Simulation summary

compound; symmetry; functional; remark; result
NaLuTe₂ (sodium lutetium telluride); P3̄m1; BEEF-vdW; doubtful; conduction-band effective mass 0.66 mₑ
NbInSn intermetallic; Cmcm; r²SCAN; -; "a-axis lattice constant 3.989 angstrom; unit cell dimension b 15.27 angstrom; lattice parameter c 4.096 angstrom; crystallographic density Dx 8.691 g/cm^3; average nearest-neighbor distance 2.880 angstrom"
Au₃SnBiSb (gold tin bismuth antimonide); Cmcm; MACE-MPA-0 (machine-learned potential); -; "G_VRH 11.25 GPa; Young's modulus (Voigt–Reuss–Hill average) 31.89 GPa; maximum zone-centre vibrational frequency of the computational cell 107.4 1/cm; ν (Hill average) 0.418; speed of sound (longitudinal, polycrystalline) 2.624 km s⁻¹; S-wave velocity of the polycrystalline material 0.986 km s⁻¹"
ZrS2; P63mc; HSE06+D3; -; volume per atom 23.5 Å3/atom